{"formula": "MgCd3SeTe3", "sg": "Amm2", "xc": "WC", "calculated smallest direct gap [eV]": 0.693}
{"formula": "CsGeBiI₆", "sg": "P3̄1m, #162", "xc": "r2SCAN", "electron effective mass [m_e]": 0.94}
{"formula": "BaSrSbCl", "sg": "R3m", "xc": "rev-vdW-DF2", "calculated smallest direct gap [eV]": 0.962}
{"formula": "Cd2Mg4S5Se", "sg": "P3m1", "xc": "PET-OMat-S (machine-learned potential)", "remark": "without LO-TO splitting", "highest zone-center phonon [cm-1]": 373}
{"formula": "niobium diphosphide (NbP₂)", "sg": "C2/m, #12", "case": "(001) in-plane biaxial strain of +1%", "xc": "PBEsol", "volume [Å³/atom]": 15.8}
{"formula": "La2RhIn4Pb2", "sg": "I4/mmm", "xc": "r2SCAN", "volume [Å³/atom]": 27.0}
{"formula": "Ca2ZnSb2", "sg": "C2/m", "xc": "vdW-DF-C09", "remark": "doubtful: it includes the strain energy of another functional's geometry", "formation energy [eV/atom]": -0.74}
{"formula": "Sr2CoGa2O6", "sg": "C2/m", "xc": "r2SCAN", "remark": "doubtful", "hole mass (harmonic mean over directions) [m_e]": 6.529}
{"formula": "MnPt3O8", "sg": "R-3m", "xc": "BEEF-vdW", "volume [Å³/atom]": 12.9}
{"formula": "AuCdP", "sg": "P6₃/mmc, #194", "xc": "BLYP", "density of states within about 0.2 eV of the Fermi level [states/eV per atom]": 0.469}
{"formula": "Ba6GaBiSb", "sg": "P-6", "xc": "HSE06", "calculated band gap [eV]": 0.00}
{"formula": "AlZn₂NaSe₄", "sg": "P1, #1", "xc": "r2SCANh", "calculated band gap [eV]": 2.39}
{"formula": "Co₈Ge", "sg": "I4/mmm, #139", "xc": "PET-OMat-S (machine-learned potential)", "elastic constant C44 [GPa]": 114.9, "Poisson's ratio (Hill average)": 0.282, "longitudinal speed of sound in a polycrystal [km/s]": 5.533, "transverse speed of sound in a polycrystal [km/s]": 3.046, "elastic Debye temperature [K]": 453.0}
{"formula": "Cd₂Pb₄O₄BrCl₃", "sg": "P1, #1", "case": "biaxially strained by +1.5% in the (010) plane, cell otherwise fixed", "xc": "rVV10", "calculated smallest direct gap [eV]": 2.312}
{"formula": "K2SF2Cl4", "sg": "I4/mmm", "xc": "HSE06", "calculated band gap [eV]": 2.82}
{"formula": "Ba2PtHgN", "sg": "P4/mmm", "xc": "r2SCAN+SOC", "density of states within about 0.2 eV of the Fermi level [states/eV per atom]": 0.684}